{"compound": "Fm-3m Pt (100) on a P43212 Y2Ge2O7 (001) substrate", "method": "r²SCAN+rVV10", "shortest film–substrate distance [Å]": 2.05}
{"compound": "I41/amd YSi2 (001) on an I-4 Cu2ZnGeTe4 (001) substrate", "method": "r²SCAN+rVV10", "shortest film–substrate distance [Å]": 2.35, "interface dipole [eV]": -0.626}
{"compound": "I4/mmm MoSi2(001) on Pnma Ca3SiO(100), fit 2", "method": "r²SCAN+rVV10", "shortest film–substrate distance [Å]": 2.46, "interface dipole [eV]": 2.74}
{"compound": "I4/mcm Zr2Si(211) on P63mc CdSe(10-10)", "method": "r²SCAN+rVV10", "shortest film–substrate distance [Å]": 2.63, "interface dipole [eV]": -0.410}